Calculated properties

HSE predicts that Ir on Ga's site in zinc-blende GaAs (F-43m) (charge +1, spin 1/2, about C3v symmetry, nucleus: As with 1 Ir at 2.40 Å and 3 Ga at 2.48 Å, 2.4 Å from the atom with the most spin) (remark: sensitive to the k-mesh; rough, as it's sensitive to the k-mesh) has a ⁷⁵As nuclear quadrupole coupling constant of -19.2 MHz and an electric field gradient asymmetry parameter of 0.00.